a mean-field microkinetic model on RPBE//rev-vdW-DF2 (worse than guessing on published processes) predicts that thermal ALD of Cu on Cu(111) using Cu(hfac)(cod) followed by Al(CH3)3 (doses: 10 Pa for 2 s then 100 Pa for 10 s, with 5 s purges, cod: 1,5-cyclooctadiene, hfac: hexafluoroacetylacetonate) (remark: this model missed its lab check; the precursor already loosens a ligand as it lands; the model has no sink for the precursor's carbon, so any that stays limits growth; no growth of Cu; that may be false, as this functional puts deposition too far uphill) has a net Cu deposition per ALD cycle at 100 °C of 0.00 atoms/nm² and a net Cu deposition per ALD cycle at 200 °C of 0.00 atoms/nm².